Computed values

1. Ca4NiO6 [R-3c]: DFT (PBEsol) bulk modulus B_0 122 GPa